Calculated properties

Q: What does r2SCAN+rVV10 give for the (100) surface of EuLiSb (space group Pnma, no. 62) (a half-occupied layer of Eu termination above Li)?
A: The surface energy is 0.97 J/m2.

Task: estimate the r2SCAN+rVV10 result for the (001) surface of SnTiS3 (space group Pnma, no. 62) (S termination above Sn).
Answer: surface energy 0.27 J/m2

Q: What does r2SCAN give for the (11-24) surface of PdSmSb (space group P6_3/mmc, no. 194) (PdSmSb termination above PdSmSb)?
A: The surface energy is 0.94 J/m2.

Task: estimate the r2SCAN result for the (10-1) surface of LaSr2SbO6 (space group P2_1/c, no. 14) (O termination above O and O).
Answer: surface energy 1.08 J/m2

Task: estimate the r2SCAN result for the (110) surface of marcasite-type ruthenium diantimonide (Sb termination above Sb and 2 Ru).
Answer: surface energy 1.28 J/m2

Q: What does r2SCAN give for the (110) surface of Hf4BN3 (space group Pm-3m, no. 221) (a half-occupied layer of Hf2N2 termination above Hf2BN)?
A: The surface energy is 2.48 J/m2.

Q: What does r2SCAN+rVV10 give for the (20-3) surface of Mn2TaS6 (space group C2/m) (ending in S (out of TaS2) over S (out of MnS2), MnS (out of MnS2), TaS (out of TaS2) and S)?
A: The surface energy is 0.31 J/m2.

Q: What does r2SCAN+rVV10 give for the (10-1) surface of CsOH·3H2O (space group P2_1/c, no. 14) (H termination above CsH)?
A: The surface energy is 0.30 J/m2.

Task: estimate the r2SCAN result for the (010) surface of K2S2O8 (space group P-1) (ending in O over K).
Answer: surface energy 0.23 J/m2

Q: What does r2SCAN give for the (010) surface of LaSi2P6 (space group Cmc2_1, no. 36) (3 P termination above LaP3)?
A: The surface energy is 0.71 J/m2.

Q: What does r2SCAN give for the (001) surface of SrGe2B2O8 (space group Pnma) (ending in Ge2O2 over O)?
A: The surface energy is 0.79 J/m2.

Task: estimate the r2SCAN result for the (101) surface of Co4MgSc5 (space group P4/mmm, no. 123) (Co termination above Sc and Co).
Answer: surface energy 1.82 J/m2

Task: estimate the r2SCAN result for the (011) surface of Nb2TaB4 (space group Immm, no. 71) (a half-occupied layer of Ta termination above Nb).
Answer: surface energy 3.85 J/m2

Q: What does r2SCAN give for the (101) surface of Nb7B4C4 (space group Immm, no. 71) (B termination above Nb and C)?
A: The surface energy is 3.30 J/m2.

Task: estimate the r2SCAN+rVV10 result for the (010) surface of C2H7N4NaO2 (space group Pnma, no. 62) (2 H termination above O and H).
Answer: surface energy 0.29 J/m2

Q: What does r2SCAN give for the (0001) surface of AlScTeO6 (space group P-31c, no. 163) (a half-occupied layer of Sc termination above 3 O)?
A: The surface energy is 1.50 J/m2.

Q: What does r2SCAN give for the (011) surface of Co2NbB (space group P2_1/c, no. 14) (B termination above Co)?
A: The surface energy is 2.83 J/m2.

Q: What does r2SCAN give for the (104) surface of TaNb3Ru4 (space group P4/mmm) (ending in 2 Ru over TaNb3)?
A: The surface energy is 2.06 J/m2.

Q: What does r2SCAN give for the (001) surface of NbPSe (space group Immm, no. 71) (Se termination above Nb)?
A: The surface energy is 1.09 J/m2.

Q: What does r2SCAN+U give for the (111) surface of Cs2KFeF6 (space group Fm-3m) (ending in half a plane of K over Cs)?
A: The surface energy is 0.39 J/m2.

Task: estimate the r2SCAN result for the (100) surface of Ir2La5O12 (space group C2/m, no. 12) (2 La termination above 4 O).
Answer: surface energy 1.24 J/m2

Q: What does r2SCAN give for the (001) surface of Fe3Y4B6 (space group C2/m, no. 12) (a half-occupied layer of Fe termination above 2 Y)?
A: The surface energy is 1.12 J/m2.

Task: estimate the r2SCAN result for the (100) surface of Cr5Se8 (space group C2/m, no. 12) (a half-occupied layer of Cr termination above Se).
Answer: surface energy 0.58 J/m2

Task: estimate the r2SCAN result for the (110) surface of half-Heusler BiPtEr (BiPtEr termination above BiPtEr).
Answer: surface energy 1.14 J/m2